| formula | symmetry | case | theory | remark | result |
|---|---|---|---|---|---|
| gas-phase reaction HF + SiH(OSiH3)3 → H2 + SiF(OSiH3)3 | - | second reactant: a molecular model of a hydride; surface modeled: silica | PBE0-D3(BJ)//ωB97X-D3(BJ) | not checked against measurements | enthalpy of the singlet transition state relative to the separated reactants at 298 K 106.7 kJ mol⁻¹ |
| gaseous Si(OMe)3(OEt) | - | name: ethoxytrimethoxysilane | ωB97X-D3(BJ) | - | Si–O distance (center to ligand) 1.630 Å; smallest angle subtended at silicon by two bonded oxygen atoms 107 deg; largest angle subtended at Si by two O atoms 115 deg |
| gas-phase dissociative ionization e⁻ + InMe2Cl → InMeCl + CH3⁺ + 2 e⁻ | - | - | ωB97M-V//ωB97X-D3(BJ) | not checked against measurements | thermodynamic energy threshold E_thr at 0 K 12.44 eV |
| Co | P6_3/mmc, no. 194 | vacancy-trapped nitrogen, FM order, CN(N–Co) = 5, incl. E_f(vacancy), N2(g) reference | r2SCAN on rescaled RPBE geometries | not checked against measurements; this functional tends to overestimate metals' moments | solution energy E_sol excluding zero-point energy 2.04 eV; E_sol incl. RPBE ZPE 2.06 eV |